{"formula": "Zr2AuIn", "sg": "P4/mmm", "xc": "DFT (r2SCAN)", "G-modulus [GPa]": 45, "Young's modulus E [GPa]": 121}
{"formula": "Sc2MoO6", "sg": "P321", "xc": "r2SCAN+U", "largest principal effective mass of holes [m_e]": 8.09, "splitting between the top two valence bands at the VBM [eV]": 0.12, "minimum VB1–VB2 splitting over states near the VBM [eV]": 0.00, "absolute VBM offset between spin channels [eV]": 0.00}